Computed values

TiN(100) (clean surface), reaction Ru(EtCp)(NC4H4) → C11H12NRu* + H* (by C-H scission, on the surface's metal atoms; Ru(EtCp)(NC4H4) = (ethylcyclopentadienyl)(pyrrolyl)ruthenium) at a full inhibitor layer of bis(dimethylamino)dimethylsilane (bound by SiMe2(NMe2)2 → SiC4H12N* + C2H6N*; 1.1 per nm²), in-plane cell area 1.78 nm², pressure of the gas 10 Pa by transition-state theory on r2SCAN+rVV10 (remark: not checked against measurements; an unconfirmed saddle; assumes that the H is carried off; its electronic state is in doubt; with estimated vibrations) → lg(r_net / s⁻¹) per site, competing pathways excluded, T = 150 °C -12.3, lg(r_net / s⁻¹) per site, competing pathways excluded, T = 250 °C -10.2, lg(r_net / s⁻¹) per site, competing pathways excluded, T = 350 °C -8.7